TaAu [P4/mmm] / PBEsol / density of states within about 0.4 eV of the Fermi level: 0.748 states/eV per atom / highest zone-centre vibration of the computed cell: 166.0 cm⁻¹
ordered Ta0.5Nb0.5Cr2C2N [Imm2] / rMS-RPBEl / density of states within about 0.4 eV of the Fermi level: 0.340 states/eV per atom / energy of mixing from NbCr2C2N and TaCr2C2N in the Amm2 structure: 0.238 meV/atom
InHfIr2 [I4/mmm] / LDA / density of states within about 0.4 eV of the Fermi level: 0.246 states/eV per atom
Ta3AlC2 MAX phase, uniaxial strain ∥ [1-100]: +0.5% / r2SCAN / density of states within about 0.4 eV of the Fermi level: 0.175 states/eV per atom / energy relative to the unstrained cell: 0.423 meV/atom / uniaxial stress, positive in tension: 2.029 GPa
Au3Ga3S3Te2Se [P31m] / r2SCAN / density of states within about 0.4 eV of the Fermi level: 0.346 states/eV per atom
ordered Sr0.5Ca0.5YAu2Zn2 [C2/m], +2.4% biaxial strain parallel to (001) / SOGGA (remark: doubtful: the average over energy may be far from the value at the Fermi level itself, and can even change the other way) / density of states within about 0.4 eV of the Fermi level: 0.621 states/eV per atom
hcp Cd / r2SCAN / density of states within about 0.4 eV of the Fermi level: 0.216 states/eV per atom
ScFePt2 [C2/m] / SCAN+rVV10 / density of states within about 0.4 eV of the Fermi level: 0.493 states/eV per atom / spin polarisation near the Fermi level: -68.19 % / largest spin moment on one atom: 2.968 μB
GaAl2NAs2 [Cm] / r2SCAN / density of states within about 0.4 eV of the Fermi level: 0.080 states/eV per atom
ScPt2Zn3 [Cmmm] / PBEsol / density of states within about 0.4 eV of the Fermi level: 0.503 states/eV per atom
AgPS [Pnma], +1.2% biaxial strain in the (001) plane / SG4 / density of states within about 0.4 eV of the Fermi level: 0.077 states/eV per atom / energy relative to the unstrained cell: 1.409 meV/atom / mean in-plane stress, positive in tension: 0.960 GPa
Sc3LaAl8 [P3m1] / r²SCAN+SOC / density of states within about 0.4 eV of the Fermi level: 0.561 states/eV per atom